DFT results

amorphous gallium zinc oxide with an atomic Ga:Zn ratio of 1:2, nearest metal to an H on metal at interstitial H (charge -1) | HSE06 ΔSCF on r²SCAN geometries (remark: not checked against measurements; a learned potential made the glass; without the cell's charged background, about 0.2 eV higher per unit of positive charge; some sites include a lasting rearrangement of the glass; most sites probably have a lower form) | Ga 2p XPS binding-energy shift from the element's average in the defect-free film (mean over 7 Ga-occupied sites) -0.15 eV | Ga 2p BE shift vs. the defect-free film's Ga mean (lowest of 7 Ga sites) -0.55 eV | maximum ΔE_B(Ga 2p) over 7 Ga-occupied sites, referenced to the mean for Ga in the defect-free film 0.14 eV | Zn 2p XPS binding-energy shift from the element's average in the defect-free film (mean over 22 Zn-occupied sites) -0.04 eV | Zn 2p BE shift vs. the defect-free film's Zn mean (lowest of 22 Zn sites) -0.44 eV | maximum ΔE_B(Zn 2p) over 22 Zn-occupied sites, referenced to the mean for Zn in the defect-free film 0.48 eV
(Na, Y) co-doped layered hexagonal ZnO with 8.33% Na and 8.33% Y on the cation sites, layers held flat, zero stress, one Zn40Na4Y4O48 special quasirandom structure (SQS) | r²SCAN (remark: not checked against measurements) | a 3.485 Å | unit-cell dimension along the c axis 4.545 Å
zinc-blende ZnTe, Zn-site Ge, ground-state configuration in each charge state | HSE06 (remark: not checked against measurements) | diagonal component of the isotropic elastic dipole tensor, P_11 = P_22 = P_33 (charge state +1, E_F at VBM, positive for lattice expansion) 4.2 eV
the aqueous cleavage of the Ge-Se bond of GeH2(OH)-SeGeH3 (a cluster model of GeSe) by H3PO4, 3 further explicit waters, etchant at 1 mol/L, direct path with no adduct | ωB97M-V/SMD//B3LYP-D4 (remark: this method missed its lab check) | electronic energy of the reactant complex relative to the isolated reactants -48.9 kJ mol⁻¹ | ΔE_elec of the product complex vs. separated reactants -17.0 kJ mol⁻¹
monoclinic HfO2 in P2_1/c, complex of Hf-site Ba and O-site S, charge +1, spin 1/2, on the O site with 3 Hf at a mean 2.08 Å, about C1 symmetry, nucleus: O with 1 S at 2.02 Å and 3 Hf at 2.14 to 2.22 Å, 2.02 Å from the atom with the most spin | r²SCAN on HSE06 geometries (remark: this charge is never the stable one; in a test radical the isotropic part was over 25% off the all-electron value) | isotropic part of the ¹⁷O hyperfine tensor -46.8 MHz | A_dip(¹⁷O) (A∥ = A_iso + 2A_dip) -29.5 MHz
wurtzite AlN in P63mc, Ca on Al's site next to Y on Al's site, charge +1, spin 1, about Cs symmetry, nucleus: N with 4 Al at 1.86 to 1.90 Å, 2.79 Å from the atom with the most spin, mean of 2 alike | HSE06 (remark: the sign means little, as η is near 1) | C_Q(¹⁴N) 0.14 MHz | asymmetry of the EFG tensor 0.92
polar Pca2₁ Hf0.5Zr0.5O2 with cation-site Y and anion-site F fractions of 3.12% and 1.56% respectively, fully relaxed, one Zr16Hf15YO63F SQS, uniform switching through the tetragonal P4_2/nmc structure | r²SCAN (remark: not checked against measurements) | energy barrier to polarisation reversal, ΔE_b 59.2 meV per formula unit | E_reversed − E_initial (dopants fixed in place) 4.3 meV per formula unit | P_s along c (ΔP/2) 50.2 μC cm⁻²
alpha-Al2O3, complex of O-site F and Al-site Zr, charge +1, spin 1/2, about C1 symmetry, nucleus: Al with 6 O at 1.83 to 1.98 Å, 3.56 Å from the atom with the most spin | HSE06 | ²⁷Al C_Q -3.12 MHz | asymmetry of the EFG tensor 0.62 | Voronoi spin population of the atom 0.003 electrons | local s-channel spin population (PAW-sphere projection) 0.001 electrons | local p-channel spin population (PAW-sphere projection) 0.001 electrons | integrated d spin density inside the atomic PAW sphere 0.001 electrons